Calculated properties

DFT-r2SCAN predicts that interstitial He in GeNb2O7 (C2) has a binding energy of one added He atom of -0.88 eV, a volume that one added He atom takes up of 5.3 Å³ and a change of the cell's net moment with one He atom added of 0.00 μB. DFT-r2SCAN gives a He interstitial defect in cubic intermetallic CoAl$_2$ (Fd$\bar{3}$m, no. 227) a binding energy of one added He atom of -2.71 eV, a volume that one added He atom takes up of 7.9 Å³ and a change of the cell's net moment with one He atom added of 0.00 μB. DFT-r2SCAN predicts that interstitial He in Zr5Ge4 (P41212) has a binding energy of one added He atom of -2.22 eV, a volume that one added He atom takes up of 4.9 Å³ and a change of the cell's net moment with one He atom added of 0.00 μB. DFT-r2SCAN gives a He interstitial defect in trigonal Sr$_2$Hf$_6$N$_9$ (strontium hafnium nitride) (P$\bar{3}$1m, no. 162) a binding energy of one added He atom of -0.32 eV, a volume that one added He atom takes up of 0.9 Å³ and a change of the cell's net moment with one He atom added of 0.00 μB. DFT-r2SCAN predicts that a He interstitial defect in triclinic Zr$_5$Ti$_4$N$_{10}$ (zirconium titanium nitride) (P$\bar{1}$, no. 2) (remark: in a cell of 19 atoms) has a binding energy of one added He atom of -0.85 eV and a volume that one added He atom takes up of 1.9 Å³. DFT-r2SCAN gives a He interstitial defect in rock salt BaO (Fm$\bar{3}$m, no. 225) a binding energy of one added He atom of -0.87 eV, a volume that one added He atom takes up of 5.8 Å³ and a change of the cell's net moment with one He atom added of 0.00 μB. DFT-r2SCAN gives a He interstitial defect in monoclinic Sc$_4$Zr$_2$Nb$_4$GeC$_8$ (P2/m, no. 10) (remark: in a cell of 38 atoms) a binding energy of one added He atom of -0.65 eV and a volume that one added He atom takes up of 3.6 Å³. DFT-r2SCAN gives a He interstitial defect in rhombohedral Na$_2$Hf$_5$N$_6$ (sodium hafnium nitride) (R$\bar{3}$m, no. 166) a binding energy of one added He atom of -0.90 eV, a volume that one added He atom takes up of 5.5 Å³ and a change of the cell's net moment with one He atom added of 0.00 μB.